Relaxed structures from a DFT study of Pt on In's site in InAl3As4 (P-43m)

They can include metastable forms and reference structures, such as a clean host or a free molecule. Learned potentials proposed many of the starting structures, and made any amorphous part.

A periodic cell (Al18As24In5Pt, charge -3), relaxed in HSE06:
48
Lattice="-5.7807 -5.7807 5.7807 -5.7807 5.7807 5.7807 -5.7807 0 -11.5614" pbc="T T T"
Al -8.543 -0.064 -8.755
As -7.322 1.488 -7.221
Al -9.469 -3.653 -6.224
Pt -11.187 -5.382 -5.889
In -11.495 -0.032 -5.793
Al -8.745 2.93 -5.805
In -5.859 -0.043 -5.663
As -12.791 4.527 -4.493
As -7.42 -1.604 -4.315
As -10.066 1.521 -4.238
As -10.07 -4.28 -3.989
Al -11.636 2.986 -2.952
Al -5.843 -2.77 -2.871
Al -8.62 -0.02 -2.903
Al -11.601 -2.885 -2.81
Al -2.831 0.058 -2.849
As -13.115 1.498 -1.566
As -4.228 -1.487 -1.487
As -10.102 -1.425 -1.455
As -7.284 1.539 -1.486
As -7.262 -4.251 -1.442
As -15.893 -1.402 -1.438
As -10.098 4.253 -1.429
Al -8.711 -2.85 0.001
In -5.733 0.044 -0.006
In -11.621 0.083 0.037
Al -8.674 2.903 0.047
As -10.056 -4.263 1.519
As -13.102 -1.48 1.525
As -7.31 -1.437 1.458
As -4.22 1.515 1.518
As -7.251 4.29 1.528
As -10.089 1.557 1.57
Al -11.561 -2.852 2.892
Al -5.853 -2.872 2.851
Al -8.668 0.041 2.914
Al -5.701 2.93 2.939
Al -14.465 -0.013 2.998
As -4.279 -1.527 4.182
As -7.171 -4.324 4.301
As -10.044 -1.485 4.297
As -7.248 1.524 4.301
Al -8.594 -2.949 5.717
In -11.508 0.051 5.83
Al -8.542 3.004 5.852
As -7.253 -1.539 7.24
As -9.986 1.559 7.305
Al -8.663 -0.09 8.655

A periodic cell (Al18As24In5Pt, charge -2, net moment 1 μB), relaxed in HSE06:
48
Lattice="-5.7807 -5.7807 5.7807 -5.7807 5.7807 5.7807 -5.7807 0 -11.5614" pbc="T T T"
As -7.215 -1.323 -10.101
Al -8.674 -0.027 -8.662
As -10.064 -1.537 -7.259
As -7.317 1.53 -7.279
Pt -11.549 -5.75 -5.782
In -11.551 -0.001 -5.776
In -5.803 0.011 -5.802
Al -8.715 2.984 -5.824
Al -8.725 -2.978 -5.738
As -10.098 -4.428 -4.304
As -13.037 -1.534 -4.288
As -7.301 -1.512 -4.287
As -10.054 1.55 -4.283
Al -11.526 -2.971 -2.938
Al -5.777 -2.865 -2.872
Al -14.428 -0.025 -2.887
Al -8.676 0.022 -2.903
Al -2.879 0.033 -2.897
Al -11.604 2.972 -2.938
As -7.254 -4.265 -1.469
As -10.059 -1.507 -1.524
As -4.253 -1.491 -1.5
As -15.88 -1.331 -1.45
As -13.049 1.526 -1.518
As -7.274 1.517 -1.501
As -10.049 4.28 -1.502
Al -8.656 -2.856 0.006
In -11.559 0.009 -0.011
In -5.759 0.009 0.018
Al -8.663 2.907 0.009
As -10.063 -4.262 1.48
As -13.06 -1.489 1.518
As -7.257 -1.504 1.539
As -10.05 1.513 1.518
As -4.271 1.523 1.528
As -7.269 4.283 1.51
Al -11.542 -2.869 2.886
Al -14.443 0.034 2.907
Al -8.644 0.023 2.917
Al -5.716 2.973 2.945
Al -5.798 -2.973 2.953
As -7.231 -4.427 4.318
As -10.019 -1.514 4.296
As -7.263 1.552 4.292
Al -8.598 -2.973 5.751
In -11.511 0.011 5.809
Al -8.599 2.981 5.842
As -10.005 1.531 7.293

A periodic cell (Al18As24In5Pt, charge +1, net moment 2 μB), relaxed in HSE06:
48
Lattice="-5.7807 -5.7807 5.7807 -5.7807 5.7807 5.7807 -5.7807 0 -11.5614" pbc="T T T"
As -7.329 1.55 -7.252
Al -8.693 -2.947 -5.821
In -5.816 -0.004 -5.774
Al -8.699 2.971 -5.745
As -10.113 -4.44 -4.326
As -13.059 -1.516 -4.281
As -7.33 -1.548 -4.297
As -10.056 1.524 -4.288
Al -11.591 -2.943 -2.915
Al -8.676 -0.007 -2.908
Al -2.92 -0.047 -2.92
Al -5.768 2.876 -2.88
Al -11.517 2.967 -2.934
As -13.028 1.549 -1.561
As -7.281 -4.284 -1.509
As -10.05 -1.551 -1.549
As -4.316 -1.496 -1.515
As -15.882 -1.32 -1.459
As -7.288 1.487 -1.507
As -10.052 4.289 -1.482
Al -8.67 -2.908 -0.002
In -11.537 -0.001 -0.047
In -5.798 -0.004 0.037
Al -8.668 2.874 -0.003
As -10.06 -4.285 1.503
As -7.285 -1.552 1.543
As -13.022 -1.492 1.505
As -1.463 -1.316 1.455
As -10.049 1.489 1.503
As -7.284 4.292 1.474
As -4.314 1.548 1.553
Al -5.751 -2.948 2.911
Al -14.418 -0.046 2.913
Al -8.662 -0.008 2.9
Al -2.929 0.06 2.928
Al -11.575 2.875 2.871
Al -5.822 2.967 2.925
As -7.237 -4.443 4.331
As -10.009 -1.549 4.287
As -4.279 -1.522 4.274
As -7.284 1.524 4.281
Al -8.639 2.971 5.738
Pt -5.78 -5.773 5.78
Al -8.648 -2.944 5.817
In -11.518 -0.004 5.763
In -5.777 0.008 5.775
As -10.01 1.55 7.249
Al -8.631 0.057 8.627

A periodic cell (Al18As24In5Pt, charge -1), relaxed in HSE06:
48
Lattice="-5.7807 -5.7807 5.7807 -5.7807 5.7807 5.7807 -5.7807 0 -11.5614" pbc="T T T"
As -7.373 1.541 -7.273
Al -8.747 -3.041 -5.77
In -5.865 -0.014 -5.812
Al -8.739 3.025 -5.814
As -10.089 -4.547 -4.291
As -7.356 -1.56 -4.31
As -10.084 1.564 -4.308
Al -11.553 -3.031 -2.955
Al -2.956 -0.023 -2.965
Al -11.598 3.013 -2.96
Al -5.81 -2.899 -2.9
Al -8.709 0.005 -2.936
Al -5.775 2.882 -2.898
As -10.074 -1.552 -1.566
As -13.038 1.532 -1.567
As -7.257 -4.285 -1.469
As -4.313 -1.499 -1.527
As -7.301 1.48 -1.522
As -10.066 4.27 -1.486
Al -8.682 -2.888 -0.007
In -11.558 -0.011 -0.049
In -5.801 -0.011 0.03
Al -8.68 2.867 -0.007
As -10.11 -4.287 1.452
As -7.286 -1.552 1.548
As -13.049 -1.498 1.509
As -1.503 -1.238 1.486
As -10.063 1.481 1.506
As -4.325 1.531 1.548
As -7.295 4.275 1.47
Al -5.812 -3.035 2.938
Al -14.408 -0.025 2.949
Al -8.654 0.005 2.916
Al -5.765 3.013 2.94
Al -2.987 -0.003 2.952
As -7.279 -4.547 4.279
As -10.007 -1.559 4.29
As -4.328 -1.589 4.306
As -7.278 1.564 4.29
Al -8.618 -3.037 5.751
In -11.497 -0.012 5.789
In -5.789 -0.003 5.77
Al -8.622 3.024 5.798
Pt -5.789 5.77 5.771
As -7.253 -1.585 7.235
As -9.99 1.54 7.255
Al -8.595 -0.005 8.591
As -10.076 -1.243 10.056

A periodic cell (Al18As24In5Pt, net moment 1 μB), relaxed in HSE06:
48
Lattice="-5.7807 -5.7807 5.7807 -5.7807 5.7807 5.7807 -5.7807 0 -11.5614" pbc="T T T"
As -10.047 -1.501 -7.266
As -7.248 1.478 -7.295
Al -8.605 -2.863 -5.81
In -5.732 -0.006 -5.761
Al -8.605 2.86 -5.751
In -11.561 -0.015 -5.738
Pt -11.561 5.75 -5.698
As -10.031 -4.352 -4.47
As -7.264 -1.497 -4.261
As -10.023 1.494 -4.262
As -13.072 -1.499 -4.203
Al -11.531 -2.973 -2.965
Al -11.54 2.965 -2.986
Al -5.805 -2.912 -2.863
Al -8.659 -0.014 -2.856
Al -14.452 -0.002 -2.789
Al -5.759 2.869 -2.837
Al -2.894 -0.032 -2.744
As -7.318 -4.307 -1.494
As -10.042 -1.572 -1.518
As -13.005 1.556 -1.542
As -10.032 4.277 -1.518
As -4.343 -1.533 -1.433
As -7.282 1.488 -1.446
As -15.831 -1.419 -1.277
Al -8.667 -2.918 0.046
In -11.534 -0.011 -0.033
Al -8.674 2.889 0.041
In -5.807 -0.013 0.115
As -1.55 -1.433 1.357
As -13.003 -1.527 1.516
As -10.06 1.486 1.532
As -10.016 -4.306 1.585
As -7.289 -1.578 1.614
As -4.344 1.551 1.629
As -7.313 4.275 1.595
Al -14.446 -0.023 2.83
Al -8.681 -0.019 2.94
Al -2.896 0.002 2.879
Al -5.8 -2.984 3.06
Al -5.81 2.964 3.064
As -10.063 -1.515 4.345
As -7.319 1.489 4.345
As -7.293 -4.387 4.57
In -11.602 -0.019 5.839
Al -8.752 2.842 5.829
Al -8.721 -2.878 5.906
As -10.096 1.467 7.382

A periodic cell (Al18As24In5Pt, charge +3), relaxed in DD-RSH-CAM:
48
Lattice="-5.7807 -5.7807 5.7807 -5.7807 5.7807 5.7807 -5.7807 0 -11.5614" pbc="T T T"
Al -8.668 0.097 -8.666
As -7.316 1.551 -7.24
Al -8.66 -2.878 -5.875
In -5.795 -0.005 -5.747
Al -8.684 2.922 -5.685
As -10.159 -4.379 -4.388
As -7.327 -1.552 -4.29
As -10.042 1.477 -4.273
Al -11.646 -2.885 -2.893
Al -2.904 -0.079 -2.896
Al -8.659 -0.031 -2.887
Al -11.459 2.923 -2.92
Al -5.769 2.857 -2.873
As -7.317 -4.29 -1.554
As -10.039 -1.574 -1.551
As -13.032 1.557 -1.563
As -4.334 -1.502 -1.516
As -7.288 1.484 -1.505
As -10.055 4.295 -1.48
As -15.939 -1.375 -1.4
In -11.531 -0.009 -0.062
Al -8.669 -2.934 -0.006
In -5.805 -0.004 0.04
Al -8.67 2.867 -0.011
As -1.424 -1.39 1.399
As -10.027 -4.288 1.537
As -7.294 -1.568 1.531
As -13.006 -1.497 1.497
As -10.05 1.487 1.488
As -7.289 4.301 1.461
As -4.314 1.56 1.558
Al -5.702 -2.888 2.874
Al -14.437 -0.082 2.879
Al -8.682 -0.033 2.868
Al -11.577 2.856 2.855
Al -5.893 2.926 2.905
As -4.248 -1.477 4.234
As -10.01 -1.56 4.269
As -7.304 1.474 4.26
As -7.185 -4.381 4.379
In -11.54 -0.011 5.723
Al -8.662 2.918 5.674
Pt -5.788 -5.767 5.784
In -5.778 0.011 5.77
Al -8.679 -2.881 5.866
As -10.034 1.544 7.23
As -7.314 -1.466 7.311
Al -8.674 0.1 8.653

A periodic cell (Al18As24In5Pt, charge +2, net moment 1 μB), relaxed in DD-RSH-CAM:
48
Lattice="-5.7807 -5.7807 5.7807 -5.7807 5.7807 5.7807 -5.7807 0 -11.5614" pbc="T T T"
As -7.299 1.536 -7.258
Al -8.657 -2.897 -5.871
In -5.781 -0.006 -5.76
Al -8.653 2.93 -5.724
As -10.134 -4.409 -4.437
As -13.064 -1.486 -4.268
As -7.324 -1.542 -4.301
As -10.04 1.511 -4.288
Al -11.49 2.972 -2.96
Al -11.609 -2.933 -2.935
Al -2.903 -0.067 -2.862
Al -8.666 -0.013 -2.901
Al -14.408 0.081 -2.928
Al -5.761 2.867 -2.869
As -10.041 -1.575 -1.566
As -13.011 1.569 -1.582
As -7.319 -4.291 -1.549
As -4.342 -1.505 -1.504
As -7.286 1.486 -1.498
As -10.044 4.294 -1.498
As -15.83 -1.337 -1.421
In -11.525 0 -0.072
Al -8.669 -2.922 -0.002
Al -8.667 2.877 -0.003
In -5.807 -0.001 0.059
As -1.509 -1.331 1.422
As -10.024 -4.291 1.542
As -12.994 -1.499 1.493
As -10.05 1.488 1.493
As -7.292 4.301 1.491
As -7.293 -1.571 1.556
As -4.332 1.569 1.577
Al -5.737 -2.936 2.929
Al -14.435 -0.07 2.855
Al -8.672 -0.014 2.893
Al -2.93 0.083 2.923
Al -11.582 2.866 2.86
Al -5.851 2.972 2.952
As -10.017 -1.543 4.289
As -4.274 -1.494 4.259
As -7.299 1.512 4.283
As -7.221 -4.405 4.442
In -11.552 -0.003 5.748
Al -8.681 2.933 5.721
In -5.777 0.019 5.775
Pt -5.781 5.723 5.775
Al -8.687 -2.892 5.867
As -10.041 1.537 7.258

A periodic cell (Al18As24In5Pt, charge +1), relaxed in DD-RSH-CAM:
48
Lattice="-5.7807 -5.7807 5.7807 -5.7807 5.7807 5.7807 -5.7807 0 -11.5614" pbc="T T T"
As -7.289 1.52 -7.285
Al -8.65 -2.916 -5.87
In -5.774 -0.007 -5.778
Al -8.622 2.939 -5.765
As -10.099 -4.458 -4.504
As -13.037 -1.508 -4.29
As -7.323 -1.532 -4.312
As -10.04 1.547 -4.305
Al -11.573 -2.992 -2.993
Al -11.526 3.031 -3.01
Al -8.677 0.002 -2.915
Al -14.358 0.064 -2.946
Al -5.752 2.874 -2.869
Al -2.909 -0.051 -2.833
As -10.047 -1.584 -1.588
As -12.984 1.585 -1.605
As -7.32 -4.294 -1.547
As -4.355 -1.508 -1.497
As -7.287 1.489 -1.496
As -10.037 4.294 -1.519
As -15.733 -1.293 -1.428
In -11.521 0.001 -0.087
Al -8.671 -2.912 -0.002
Al -8.667 2.888 0
In -5.812 0 0.075
As -1.596 -1.274 1.419
As -10.026 -4.296 1.538
As -12.98 -1.503 1.489
As -10.051 1.489 1.493
As -7.299 4.304 1.515
As -7.288 -1.582 1.58
As -4.356 1.583 1.598
Al -14.432 -0.058 2.828
Al -8.661 0.003 2.908
Al -2.979 0.066 2.94
Al -11.591 2.873 2.862
Al -5.775 -2.995 2.989
Al -5.815 3.027 3
As -10.021 -1.527 4.302
As -4.301 -1.514 4.28
As -7.301 1.548 4.302
As -7.257 -4.453 4.511
In -11.562 0.001 5.767
In -5.777 0.028 5.774
Al -8.71 2.945 5.766
Pt -5.773 5.63 5.765
Al -8.697 -2.907 5.864
As -10.05 1.522 7.286

A periodic cell (Al18As24In5Pt, net moment 3 μB), relaxed in DD-RSH-CAM:
48
Lattice="-5.7807 -5.7807 5.7807 -5.7807 5.7807 5.7807 -5.7807 0 -11.5614" pbc="T T T"
Pt -5.783 -0.011 -11.515
As -7.207 -1.432 -10.091
Al -8.644 0.002 -8.648
As -10.037 -1.51 -7.26
As -7.303 1.512 -7.229
As -10.139 4.352 -7.157
Al -8.7 -2.928 -5.754
In -11.56 -0.019 -5.739
In -5.787 -0.012 -5.732
Al -8.702 2.909 -5.726
As -10.144 -4.367 -4.315
As -13.084 -1.505 -4.214
As -7.306 -1.538 -4.244
As -10.052 1.489 -4.229
Al -11.581 -2.929 -2.874
Al -5.789 -2.908 -2.851
Al -11.55 2.908 -2.878
Al -14.48 0.002 -2.824
Al -8.67 -0.022 -2.847
Al -2.862 -0.017 -2.815
Al -5.774 2.872 -2.843
As -7.301 -4.3 -1.477
As -10.059 -1.546 -1.481
As -4.279 -1.521 -1.464
As -13.063 1.515 -1.486
As -7.284 1.485 -1.456
As -10.055 4.267 -1.461
Al -8.67 -2.913 0.044
In -11.564 -0.017 0.018
Al -8.671 2.879 0.045
In -5.774 -0.017 0.064
As -10.058 1.485 1.545
As -7.285 4.27 1.548
As -10.039 -4.299 1.565
As -13.06 -1.518 1.551
As -7.28 -1.543 1.567
As -4.281 1.515 1.575
Al -14.479 -0.017 2.903
Al -8.67 -0.022 2.934
Al -5.763 -2.929 2.961
Al -5.793 2.91 2.966
As -10.033 -1.542 4.327
As -7.29 1.49 4.318
As -7.2 -4.366 4.405
Al -8.641 -2.928 5.844
In -11.549 -0.014 5.815
Al -8.641 2.908 5.817
As -10.041 1.511 7.319

A periodic cell (Al18As24In5Pt, charge -1, net moment 2 μB), relaxed in DD-RSH-CAM:
48
Lattice="-5.7807 -5.7807 5.7807 -5.7807 5.7807 5.7807 -5.7807 0 -11.5614" pbc="T T T"
As -7.294 1.522 -7.279
Al -8.719 -2.947 -5.785
In -5.783 -0.001 -5.787
Al -8.69 2.953 -5.817
As -10.183 -4.413 -4.427
As -7.315 -1.52 -4.298
As -10.06 1.551 -4.29
Al -11.552 -2.958 -2.958
Al -5.795 -2.883 -2.896
Al -8.683 0.016 -2.912
Al -11.594 2.97 -2.944
Al -2.842 0.023 -2.834
As -7.305 -4.284 -1.526
As -10.059 -1.532 -1.545
As -4.277 -1.503 -1.513
As -15.807 -1.371 -1.507
As -13.049 1.534 -1.537
As -7.281 1.502 -1.504
As -10.048 4.283 -1.52
Al -8.67 -2.885 -0.001
In -11.564 -0.005 -0.035
In -5.772 -0.006 0.024
Al -8.669 2.9 -0.001
As -10.037 -4.285 1.52
As -13.06 -1.498 1.506
As -7.277 -1.53 1.539
As -1.522 -1.357 1.493
As -10.06 1.502 1.499
As -4.292 1.531 1.53
As -7.29 4.287 1.514
Al -14.498 0.022 2.829
Al -11.548 -2.883 2.889
Al -8.657 0.016 2.905
Al -2.923 0.013 2.92
Al -5.748 2.968 2.935
Al -5.79 -2.96 2.954
As -10.025 -1.52 4.29
As -4.291 -1.515 4.287
As -7.281 1.552 4.285
As -7.163 -4.411 4.427
Al -8.624 -2.944 5.782
In -11.554 0.002 5.777
In -5.778 0.012 5.775
Al -8.646 2.956 5.816
Pt -5.773 5.594 5.769
As -7.265 -1.511 7.267
As -10.046 1.524 7.275
Al -8.635 0.013 8.635

A periodic cell (Al18As24In5Pt, charge -3), relaxed in DD-RSH-CAM:
48
Lattice="-5.7807 -5.7807 5.7807 -5.7807 5.7807 5.7807 -5.7807 0 -11.5614" pbc="T T T"
Al -8.541 -0.065 -8.757
As -7.324 1.488 -7.222
Al -9.465 -3.648 -6.224
Pt -11.18 -5.373 -5.886
In -11.494 -0.032 -5.792
Al -8.747 2.93 -5.807
In -5.861 -0.045 -5.661
As -12.787 4.532 -4.498
As -7.429 -1.613 -4.32
As -10.065 1.524 -4.235
As -10.068 -4.278 -3.988
Al -11.639 2.988 -2.954
Al -5.846 -2.77 -2.873
Al -8.621 -0.022 -2.905
Al -11.602 -2.885 -2.809
Al -2.828 0.058 -2.847
As -13.117 1.499 -1.568
As -4.227 -1.489 -1.49
As -10.102 -1.426 -1.456
As -7.286 1.538 -1.488
As -7.263 -4.251 -1.442
As -15.896 -1.397 -1.434
As -10.098 4.251 -1.43
Al -8.713 -2.852 0.001
In -5.732 0.044 -0.006
In -11.621 0.085 0.039
Al -8.675 2.901 0.046
As -10.055 -4.265 1.521
As -13.105 -1.482 1.525
As -7.314 -1.438 1.458
As -4.218 1.517 1.52
As -7.252 4.287 1.53
As -10.088 1.559 1.573
Al -5.855 -2.872 2.85
Al -11.562 -2.853 2.891
Al -8.668 0.041 2.916
Al -5.699 2.931 2.941
Al -14.466 -0.015 2.999
As -4.277 -1.528 4.179
As -7.165 -4.327 4.303
As -10.042 -1.488 4.295
As -7.248 1.526 4.301
Al -8.593 -2.952 5.714
In -11.506 0.051 5.831
Al -8.54 3.006 5.853
As -7.255 -1.543 7.24
As -9.983 1.562 7.308
Al -8.662 -0.092 8.655

A periodic cell (Al18As24In5Pt, charge -2, net moment 1 μB), relaxed in DD-RSH-CAM:
48
Lattice="-5.7807 -5.7807 5.7807 -5.7807 5.7807 5.7807 -5.7807 0 -11.5614" pbc="T T T"
As -7.215 -1.32 -10.102
Al -8.674 -0.028 -8.662
As -10.063 -1.538 -7.26
As -7.319 1.531 -7.28
Pt -11.55 -5.748 -5.781
In -11.55 -0.001 -5.777
In -5.804 0.011 -5.803
Al -8.717 2.986 -5.826
Al -8.726 -2.978 -5.736
As -10.098 -4.431 -4.306
As -13.038 -1.535 -4.288
As -7.302 -1.513 -4.286
As -10.055 1.552 -4.283
Al -11.524 -2.973 -2.939
Al -5.778 -2.865 -2.872
Al -14.428 -0.027 -2.887
Al -8.676 0.022 -2.903
Al -2.879 0.033 -2.898
Al -11.606 2.973 -2.939
As -7.254 -4.266 -1.468
As -10.059 -1.509 -1.526
As -4.251 -1.492 -1.501
As -13.05 1.527 -1.519
As -7.275 1.516 -1.502
As -10.048 4.278 -1.503
As -15.883 -1.326 -1.448
Al -8.656 -2.855 0.006
In -11.559 0.008 -0.011
In -5.758 0.009 0.019
Al -8.663 2.907 0.009
As -10.064 -4.262 1.479
As -13.062 -1.489 1.518
As -7.258 -1.504 1.54
As -10.05 1.513 1.519
As -4.269 1.524 1.529
As -7.269 4.282 1.512
Al -11.542 -2.869 2.886
Al -14.443 0.035 2.908
Al -8.644 0.023 2.918
Al -5.714 2.974 2.947
Al -5.799 -2.974 2.954
As -7.229 -4.43 4.317
As -10.017 -1.516 4.295
As -7.263 1.554 4.293
Al -8.596 -2.975 5.75
In -11.51 0.011 5.81
Al -8.598 2.981 5.844
As -10.004 1.532 7.294

A periodic cell (Al18As24In5Pt, charge +1, net moment 2 μB), relaxed in DD-RSH-CAM:
48
Lattice="-5.7807 -5.7807 5.7807 -5.7807 5.7807 5.7807 -5.7807 0 -11.5614" pbc="T T T"
As -7.332 1.553 -7.251
Al -8.696 -2.95 -5.821
In -5.818 -0.004 -5.774
Al -8.703 2.975 -5.746
As -10.115 -4.444 -4.328
As -7.333 -1.55 -4.297
As -13.06 -1.516 -4.28
As -10.055 1.524 -4.288
Al -11.591 -2.946 -2.918
Al -8.676 -0.008 -2.908
Al -2.918 -0.046 -2.918
Al -5.767 2.876 -2.88
Al -11.517 2.97 -2.938
As -10.05 -1.555 -1.552
As -13.029 1.552 -1.563
As -7.282 -4.285 -1.51
As -4.315 -1.497 -1.516
As -7.288 1.486 -1.507
As -10.052 4.288 -1.482
Al -8.67 -2.908 -0.002
In -11.537 -0.001 -0.049
In -5.797 -0.004 0.039
Al -8.668 2.874 -0.003
As -10.058 -4.285 1.505
As -7.285 -1.555 1.546
As -13.023 -1.492 1.506
As -1.459 -1.312 1.452
As -10.049 1.488 1.503
As -7.284 4.292 1.474
As -4.313 1.551 1.556
Al -5.751 -2.951 2.914
Al -14.42 -0.046 2.91
Al -8.662 -0.009 2.901
Al -2.926 0.06 2.926
Al -11.576 2.875 2.871
Al -5.822 2.97 2.928
As -7.234 -4.446 4.333
As -10.006 -1.553 4.287
As -4.276 -1.523 4.272
As -7.284 1.525 4.281
Al -8.636 2.974 5.739
Pt -5.78 -5.772 5.78
Al -8.644 -2.947 5.817
In -11.517 -0.003 5.762
In -5.777 0.007 5.775
As -10.008 1.553 7.249
Al -8.633 0.056 8.629
As -10.104 -1.316 10.105

A periodic cell (Al18As24In5Pt, charge -1), relaxed in DD-RSH-CAM:
48
Lattice="-5.7807 -5.7807 5.7807 -5.7807 5.7807 5.7807 -5.7807 0 -11.5614" pbc="T T T"
As -7.376 1.545 -7.273
Al -8.75 -3.044 -5.769
In -5.867 -0.014 -5.814
Al -8.742 3.028 -5.816
As -10.091 -4.554 -4.292
As -7.359 -1.563 -4.31
As -10.085 1.567 -4.308
Al -11.552 -3.035 -2.958
Al -2.956 -0.024 -2.966
Al -11.6 3.017 -2.962
Al -5.81 -2.899 -2.9
Al -8.71 0.005 -2.937
Al -5.775 2.882 -2.898
As -10.074 -1.555 -1.569
As -13.038 1.535 -1.568
As -7.257 -4.285 -1.468
As -4.311 -1.501 -1.528
As -7.302 1.479 -1.522
As -10.066 4.269 -1.487
In -11.559 -0.011 -0.051
Al -8.682 -2.887 -0.007
In -5.801 -0.011 0.031
Al -8.68 2.866 -0.007
As -10.11 -4.287 1.451
As -13.05 -1.498 1.51
As -1.501 -1.229 1.484
As -10.063 1.481 1.507
As -4.324 1.535 1.55
As -7.295 4.274 1.47
As -7.286 -1.553 1.551
Al -5.813 -3.038 2.941
Al -14.408 -0.025 2.95
Al -8.653 0.005 2.918
Al -5.764 3.016 2.943
Al -2.989 -0.003 2.952
As -7.276 -4.555 4.28
As -10.004 -1.563 4.29
As -4.328 -1.591 4.306
As -7.278 1.567 4.291
Al -8.614 -3.04 5.75
In -11.495 -0.013 5.79
In -5.789 -0.004 5.769
Al -8.619 3.027 5.8
Pt -5.789 5.771 5.771
As -7.252 -1.586 7.235
As -9.988 1.543 7.256
Al -8.593 -0.004 8.59
As -10.078 -1.234 10.057

A periodic cell (Al18As24In5Pt, net moment 1 μB), relaxed in DD-RSH-CAM:
48
Lattice="-5.7807 -5.7807 5.7807 -5.7807 5.7807 5.7807 -5.7807 0 -11.5614" pbc="T T T"
Pt -5.781 -0.03 -11.472
As -10.046 -1.501 -7.269
As -7.25 1.479 -7.296
Al -8.604 -2.86 -5.811
In -5.731 -0.005 -5.761
Al -8.608 2.863 -5.753
In -11.561 -0.016 -5.738
As -10.03 -4.352 -4.477
As -7.265 -1.496 -4.26
As -10.023 1.495 -4.262
As -13.073 -1.499 -4.201
Al -11.53 -2.977 -2.969
Al -11.542 2.969 -2.99
Al -5.805 -2.912 -2.863
Al -8.661 -0.014 -2.856
Al -14.454 -0.003 -2.787
Al -5.759 2.87 -2.837
Al -2.891 -0.032 -2.742
As -7.32 -4.307 -1.496
As -10.042 -1.576 -1.521
As -13.005 1.558 -1.546
As -10.032 4.276 -1.521
As -4.342 -1.534 -1.435
As -7.282 1.488 -1.445
As -15.835 -1.413 -1.273
Al -8.667 -2.918 0.046
In -11.535 -0.011 -0.036
Al -8.675 2.89 0.041
In -5.806 -0.013 0.118
As -1.553 -1.432 1.351
As -13.004 -1.528 1.517
As -10.06 1.485 1.532
As -10.014 -4.306 1.588
As -7.289 -1.581 1.617
As -4.343 1.554 1.632
As -7.314 4.274 1.596
Al -14.449 -0.022 2.827
Al -8.68 -0.019 2.941
Al -2.894 0.001 2.877
Al -5.801 -2.988 3.064
Al -5.808 2.967 3.067
As -10.06 -1.517 4.345
As -7.319 1.49 4.345
As -7.288 -4.394 4.576
In -11.602 -0.02 5.837
Al -8.754 2.84 5.829
Al -8.718 -2.881 5.906
As -10.097 1.467 7.383

A periodic cell (Al18As24In5Pt, charge -2, atomic moments summing to 0.6 μB), relaxed in r2SCAN:
48
Lattice="-5.7807 -5.7807 5.7807 -5.7807 5.7807 5.7807 -5.7807 0 -11.5614" pbc="T T T"
As -7.282 1.484 -7.309
Al -8.736 -2.949 -5.78
In -5.775 -0.015 -5.799
Al -8.689 2.89 -5.828
As -10.187 -4.422 -4.442
As -7.305 -1.524 -4.294
As -10.062 1.507 -4.283
As -12.975 4.341 -4.319
Al -11.558 -2.967 -2.98
Al -5.785 -2.886 -2.892
Al -8.681 0.001 -2.905
Al -11.608 2.901 -2.919
Al -2.829 0.048 -2.822
As -7.32 -4.28 -1.532
As -10.074 -1.535 -1.547
As -4.254 -1.512 -1.501
As -13.078 1.493 -1.507
As -7.279 1.502 -1.507
As -10.049 4.258 -1.525
As -15.86 -1.426 -1.398
Al -8.683 -2.881 -0.008
In -11.578 -0.025 -0.024
In -5.751 0.01 0.007
Al -8.658 2.905 0.002
As -10.048 -4.288 1.511
As -13.077 -1.523 1.493
As -7.285 -1.492 1.49
As -10.064 1.503 1.487
As -4.259 1.524 1.519
As -7.279 4.282 1.532
Al -14.516 0.012 2.811
Al -2.85 -0.049 2.842
Al -11.555 -2.881 2.883
Al -5.816 -2.911 2.919
Al -8.664 0.015 2.891
Al -5.723 2.941 2.956
As -10.062 -1.488 4.277
As -4.273 -1.506 4.255
As -7.284 1.525 4.285
As -7.202 -4.292 4.363
Al -8.641 -2.908 5.748
Pt -5.845 5.717 5.704
In -11.577 0.019 5.782
In -5.783 -0.024 5.772
Al -8.626 2.927 5.847
As -7.3 -1.503 7.286
As -10.065 1.508 7.297
Al -8.713 -0.035 8.709
